First-principles data

- rock-salt HfC in Fm-3m, dilute Tc solute: r2SCAN Hf-site substitutional solution enthalpy of Tc 1.30 eV, E_sol(Tc_Hf) at the solubility limit 1.43 eV, volume change per Tc atom substituting for Hf -6.1 Å3, Tc–vacancy binding energy for Tc on the Hf site 0.90 eV